crystal  symmetry  case  method  remark  electron affinity χ [eV]  observed
scheelite-type zirconium germanate (001) surface  -  film 5.3 angstroms in thickness  PBEsol  -  3.71  -
Sc2InN3 (110) surface  I4/mmm, no. 139  film 9.1 angstroms in thickness  PBEsol  -  2.95  -
silver indium diselenide (11-20) surface  P3m1, no. 156  film 4.3 angstroms in thickness  PBEsol  -  3.93  -
In2GaN3  Cmc21  (100) surface, 10.4 Å film  LDA  -  4.88  -
ordered Mg0.8Zn0.2O (001) surface  Immm, no. 71  film 14.8 angstroms in thickness  PBEsol+D3(BJ)  -  2.44  -
CaGaGeH (11-20) surface  P3m1, no. 156  film 10.4 angstroms in thickness  LAK  -  3.60  -
alpha-germanium monotelluride (11-20) surface  -  film 8.3 angstroms in thickness  HSE06@PBE  -  3.81  GeTe (R3m): electron affinity = 4.2 eV (2e+20 carriers per cm³, from Al-Al2O3-GeTe junction, tunnelling)
h-BN-type magnesia (0001) surface  -  film 6.3 angstroms in thickness  PBE  -  2.26  MgO (Fm-3m): electron affinity = 1.2 eV
In2GaAl2As5  R3m  (11-20) surface, 6.2 Å film  r2SCAN+rVV10  -  4.71  -
3R-tungsten disulphide  R3m, no. 160  isolated sheet, 2L  r2SCAN+D3(BJ)  doubtful  3.98  -
elpasolite Cs2KScCl6  Fm-3m  (110) surface, 15.7 Å film  PBE  -  2.72  -
GaInAsBi (11-20) surface  P3m1, no. 156  film 4.3 angstroms in thickness  PBEsol  -  3.39  -